compound  space group  case  theory  remark  result
hydroxylated α-cristobalite SiO2(101) (single silanols, 4.9 OH/nm²)  -  band of the Si-H stretch of SiH2 bonded to N and O (2 modes per cell) at the reacting site after the step O-SiMe3* + SiH2(NEt2)2 → O-SiH2(NEt2)* + SiMe3(NEt2) (earlier: SiMe3(NMe2) binds at O-H and loses NMe2 as HNMe2), 1.6 nm² supercell  rev-vdW-DF2  such values missed their lab check in r2SCAN+rVV10; the product may have lower forms  mean harmonic wavenumber weighted by IR intensity 2156 cm-1
wurtzite aluminum nitride  -  B on the Al site neighboring Si on the Al site, charge +1, C1 symmetry, local vibrational mode: the highest of 4  DFT-r2SCAN  may lie within the host's longitudinal optical band  mode frequency (harmonic) 933 cm-1; ω_harm (defect B: ¹¹B → ¹⁰B) 951 cm-1; wavenumber ν̃ in the harmonic approximation (Si-30 replacing Si-28 on the defect's Si site) 931 cm-1; harmonic wavenumber after ¹⁴N → ¹⁵N isotope substitution at an N site 1.72 Å from the defect Si atom 928 cm-1
amorphous Si3N4 with 4.3 NH2/nm² and 4.3 NH/nm²  -  band of the N-H stretch of weakly hydrogen-bonded NH bonded to two Si (one mode per cell) at the reacting site after the step N-H* + Hf(NMe2)4 → N-Hf(NMe2)3* + HNMe2, 1.2 nm² supercell  r2SCAN+rVV10  such values missed their lab check in r2SCAN+rVV10; one small patch, and a learned potential made the glass; the product may have lower forms  harmonic normal-mode frequency 3592 cm-1; harmonic wavenumber with deuterium substituted for hydrogen 2628 cm-1
hydroxyl-terminated α-Al2O3(0001) (15.3 μ-OH/nm²)  -  band of the O-H stretch of weakly hydrogen-bonded OH bonded to two Al (2 modes per cell) at the reacting site before the step O-H* + O-HfCl3* → (O)2HfCl2* + HCl (earlier: HfCl4 binds at O-H and loses Cl as HCl), 1.4 nm² supercell  r2SCAN+rVV10  such values missed their lab check in r2SCAN+rVV10  mean harmonic wavenumber weighted by IR intensity 3732 cm-1; harmonic wavenumber with deuterium substituted for hydrogen 2717 cm-1
cubic yttrium oxide  -  O vacancy defect neighboring H at an interstitial site, charge +1, C1 symmetry, local vibrational mode: the highest of 3  PBEsol at r2SCAN's lattice  the H fills the vacancy  mode frequency (harmonic) 1038 cm-1
pristine Ru(0001)  -  band of the symmetric Ru-N stretch of NH2 bonded to two Ru (one mode per cell) at the reacting site after the step NH3 → NH2* + H* (NH3 dissociates at a bond to H), 1.0 nm² supercell  DFT-PBEsol  such values missed their lab check in r2SCAN+rVV10; the product may have lower forms  harmonic normal-mode frequency 525 cm-1
diamond-cubic germanium  -  substitutional Al impurity neighboring a substitutional Sb impurity, at the measured lattice, charge 0, C3v symmetry, local vibrational mode: the highest of 2, 2-fold degenerate  DFT-PBEsol  -  harmonic mode frequency ω (64-site supercell, Brillouin zone sampled at one point) 390 cm-1
2H-tungsten disulfide  -  C on the S site neighboring a W vacancy defect, 2H polytype, at the measured lattice, charge 0, C1 symmetry, local vibrational mode: the highest of 6  RPBE  -  mode frequency (harmonic) 808 cm-1
β-silicon carbide  -  B on the Si site neighboring H at an interstitial site, 3C polytype, charge 0, C3v symmetry, local vibrational mode: the highest of 2, mainly a stretch of C-H  HSE06 at r2SCAN's lattice  -  mode frequency (harmonic) 3169 cm-1
zinc-blende aluminum arsenide  -  O on the As site neighboring O on the As site, charge +2, C2v symmetry, local vibrational mode: the 3rd highest of 10 found about its light atoms, shared by the defect's O and O  PBEsol at r2SCAN's lattice  further local modes may be missing  harmonic mode frequency ω (64-site supercell, Brillouin zone sampled at one point) 468 cm-1
wurtzite zinc oxide  -  In on the Zn site neighboring Na on the Zn site, charge 0, Cs symmetry, local vibrational mode: the only one, in a phonon gap  PBEsol at r2SCAN's lattice  its lab check passed, but had no case like this  mode frequency (harmonic) 273 cm-1
pristine Mo(110)  -  band of the bend of CH bonded to two C and Mo (the lower in wavenumber of 2 such; one mode per cell) at the reacting site after the step RuCp2 → Ru(C5H5)* + C5H5*, 1.1 nm² supercell  DFT-PBEsol  such values missed their lab check in r2SCAN+rVV10; the product may have lower forms  harmonic normal-mode frequency 634 cm-1
hexagonal gallium nitride  -  B on the Ga site neighboring a N self-interstitial, charge 0, Cs symmetry, local vibrational mode: the 7th highest of 10, in a phonon gap  DFT-r2SCAN  its lab check passed, but had no case like this  mode frequency (harmonic) 470 cm-1; harmonic vibrational frequency with the defect's ¹⁴N replaced by ¹⁵N 466 cm-1; ω_harm (defect B: ¹¹B → ¹⁰B) 472 cm-1
pristine Ir(111)  -  band of the bend of IrH bonded to 9 Ir (the higher in wavenumber of 2 such; one mode per cell) at the reacting site before the step Me* + H* → CH4 (earlier: CH4 dissociates at a bond to H), 1.0 nm² supercell  r2SCAN+rVV10  such values missed their lab check in r2SCAN+rVV10  harmonic normal-mode frequency 460 cm-1; harmonic wavenumber with deuterium substituted for hydrogen 327 cm-1
amorphous InGaZnO4 with 6.9 OH per nm²  -  band of the O-H stretch of hydrogen-bonded OH bonded to two Zn (one mode per cell) at the reacting site after the step O-H* + O-ZnEt* → (O)2Zn* + C2H6 (earlier: ZnEt2 binds at O-H and loses Et as C2H6), 1.2 nm² cell  rev-vdW-DF2  such values missed their lab check in r2SCAN+rVV10; one small patch, and a learned potential made the glass; the product may have lower forms  harmonic normal-mode frequency 3475 cm-1
2×1 reconstruction of clean Si0.5Ge0.5(001)  -  band of the antisymmetric Si-H stretch of SiH2 bonded to two Si (one mode per cell) at the reacting site after the step Si2H6(g) → Si2H5* + H* (at the two atoms of one dimer (bare Si and bare Si)), 2.5 nm² supercell  r2SCAN+rVV10  the product may have lower forms  harmonic normal-mode frequency 2191 cm-1; 0→1 transition wavenumber (Morse oscillator estimate) 2113 cm-1; harmonic wavenumber with deuterium substituted for hydrogen 1579 cm-1
OH/H-terminated Si(100)-(2×1) (one of each per dimer, all OH on the same side of the dimer row)  -  band of the symmetric Si-C stretch of CH3 bonded to Si (mixed with the symmetric Si-O stretch of O bonded to two Si; one mode per cell) at the reacting site after the step O-H* + SiMe3(NMe2) → O-SiMe3* + HNMe2, 1.2 nm² supercell  DFT-PBEsol  the product may have lower forms  harmonic normal-mode frequency 638 cm-1
amorphous HfO2 surface with 6.7 OH groups per nm²  -  band of the O-H stretch of hydrogen-bonded OH bonded to two Hf (one mode per cell) at the reacting site before the step O-H* + O-HfCl3* → (O)2HfCl2* + HCl (earlier: HfCl4 binds at O-H and loses Cl as HCl), 1.2 nm² supercell  rev-vdW-DF2  such values missed their lab check in r2SCAN+rVV10; one small patch, and a learned potential made the glass  harmonic normal-mode frequency 2468 cm-1
bixbyite indium oxide  Ia-3  Mo on the In site neighboring Si on the In site, charge +2, C1 symmetry, local vibrational mode: the 2nd highest of 4 found about its light atoms  DFT-r2SCAN  its lab check passed, but had no case like this  mode frequency (harmonic) 753 cm-1; wavenumber ν̃ in the harmonic approximation (Si-30 replacing Si-28 on the defect's Si site) 745 cm-1
pristine Co(0001)  -  band of the S-C stretch of CH2 bonded to C and S (one mode per cell) at the reacting site after the step EtSH → SEt* + H* (EtSH dissociates at a bond to H), 0.8 nm² supercell  rev-vdW-DF2  such values missed their lab check in r2SCAN+rVV10; the product may have lower forms  harmonic normal-mode frequency 584 cm-1
pristine Rh(111)  -  band of the C-O stretch of CO bonded to three Rh (one mode per cell) at the reacting site after the step Ni(CO)4 → Ni(CO)3* + CO*, 1.0 nm² supercell  DFT-PBEsol  such values missed their lab check in r2SCAN+rVV10; the product may have lower forms  harmonic normal-mode frequency 1740 cm-1
zircon-type hafnium silicate  -  Al on the Si site neighboring antisite Si on the Hf sublattice, charge -2, C1 symmetry, local vibrational mode: the 2nd highest of 2, mainly a stretch of O-Al, in a phonon gap  PBEsol at r2SCAN's lattice  its lab check passed, but had no case like this  mode frequency (harmonic) 802 cm-1
zinc-blende indium phosphide  -  C on the P site neighboring C on the P site, charge +2, Cs symmetry, local vibrational mode: the 5th highest of 5, in a phonon gap  DFT-r2SCAN  its lab check passed, but had no case like this  mode frequency (harmonic) 190 cm-1; harmonic frequency with both ¹²C atoms of the defect replaced by ¹³C 187 cm-1
A-type lanthanum oxide  -  Hf on the La site neighboring N on the O site, charge +3, at a 4-fold site of O, C1 symmetry, further mode above the host's phonon bands: the only one, largest on an O with 1 Hf, 3 La and 5 O as neighbours  DFT-r2SCAN  -  mode frequency (harmonic) 615 cm-1